{"formula": "Li₆MgSiAs₄", "sg": "I4̄2m", "xc": "r²SCAN", "bulk modulus [GPa]": 43}
{"formula": "Ti₅V₂B₆C₃", "sg": "Cmmm", "xc": "r²SCAN", "bulk modulus [GPa]": 261}
{"formula": "KTaW₆Si₆N₁₈", "sg": "C2/m", "xc": "r²SCAN", "bulk modulus [GPa]": 137}
{"formula": "potassium lead oxide (K₂Pb₂O₃)", "sg": "I2₁3", "xc": "r2SCAN+rVV10", "bulk modulus [GPa]": 28}
{"formula": "calcium lanthanum oxide (CaLa₂O₂)", "sg": "I4/mmm", "xc": "r²SCAN", "bulk modulus [GPa]": 29}
{"formula": "HfSiAs", "sg": "I4/mmm", "xc": "r²SCAN", "bulk modulus [GPa]": 130}
{"formula": "zirconium technetium germanide (ZrTc₄Ge₂)", "sg": "Cmmm", "xc": "r²SCAN", "bulk modulus [GPa]": 200}
{"formula": "Ba-Pt-Au-Ga compound BaPtAu₂Ga₄", "sg": "P4/mmm", "xc": "GGA-PBEsol", "bulk modulus [GPa]": 86}